DFT results

amorphous InGaZnO_x (In/Ga/Zn molar ratio 2/1/1), O atom (bonded to 2 In and 2 Zn; 2.49 Å from the defect) at interstitial H (charge -1; as H on metal; nearest metals Zn at 1.7 Å, In at 1.9 Å, In at 2.6 Å, Zn at 2.7 Å and In at 3.0 Å)
functional: HSE06 on r²SCAN geometries
remark: such values missed their lab check; a learned potential made the glass; usually not the lowest form at this charge
NQCC C_Q for ¹⁷O: 3.19 MHz